Computed values

| formula | space group | functional | minimum optical phonon frequency ω_min at the Γ point (imaginary modes negative) [cm^-1] |
|---|---|---|---|
| ordered GaSe0.5S0.5 | R3m | rev-vdW-DF2 | 63.16 |
| Ru3 Sn1 Zn2 | P-3m1 | PET-OMat-S (machine-learned potential) | 82.58 |